Calculated properties

IrLa(010) (Cmcm)
functional: r²SCAN+rVV10
work function: 2.82 eV

Ti Σ7(21-30) grain boundary with Ni
functional: PBE
work of separation: 3.34 J/m²
segregation energy: -0.911 eV per solute
segregation energy of the least bound solute: -0.911 eV